r2SCAN+rVV10 predicts that the (105) tetragonal Ag3InAl2Se6 surface [No. 82] (top layer InSe, then Se, from the bulk band edges) has an ionization potential of 5.90 eV.